With r2SCAN+U, we obtain for Fe$_2$Ti$_2$O$_7$ [C2/m, #12] a bulk modulus of 155 GPa.
Calculations on Ca2AsF [Pmmn] with DFT-r2SCAN yield a bulk modulus of 56 GPa.
Calculations on Ti$_4$TaRe [C2/m, #12] with DFT-r2SCAN yield a bulk modulus of 160 GPa.
With DFT-r2SCAN, we obtain for SrRh$_6$As$_4$ [P$\bar{6}$m2, #187] a bulk modulus of 179 GPa.